First-principles data

[r²SCAN] MgPb₃Sn₂Se₆ (P3m1), +3.6% shear strain between [11-20] and [1-100]: average nearest-neighbour interatomic distance = 2.941 Å, smallest first-neighbour distance of magnesium = 2.764 Å
[MACE-MPA-0 (machine-learned potential)] Nb2MoRu4Ir (P4/mmm): elastic constant C44 = 89.68 GPa, isotropic Poisson ratio (VRH) = 0.349, polycrystalline longitudinal sound velocity = 5.528 km/s, polycrystalline shear wave velocity = 2.659 km/s, Debye temperature derived from elastic moduli = 357.6 K